Computed values

1. MoSi$_{2}$ (I4/mmm), randomly distributed Mo vacancies, 3.2 defects per 100 lattice sites, i.e. 10% of the Mo sublattice: DFT (PBEsol) typical Mo–Mo nearest-neighbor distance 3.16 Å, typical nearest-neighbor distance from Mo to Si 2.57 Å, typical Si–Si nearest-neighbor distance 2.58 Å
2. Al$_{5}$Mo (R$\bar{3}$c), Mo randomly substituted for Al, 6.2 defects per 100 lattice sites, i.e. 8% of the Al sublattice: DFT (PBEsol) typical Mo–Mo nearest-neighbor distance 2.85 Å, typical nearest-neighbor distance from Mo to Al 2.67 Å, typical Al–Al nearest-neighbor distance 2.69 Å
3. Al$_{8}$Mo$_{3}$ (C2/m), Al randomly substituted for Mo, 6.1 defects per 100 lattice sites, i.e. 22% of the Mo sublattice: DFT (PBEsol) typical Mo–Mo nearest-neighbor distance 3.36 Å, typical nearest-neighbor distance from Mo to Al 2.60 Å, typical Al–Al nearest-neighbor distance 2.67 Å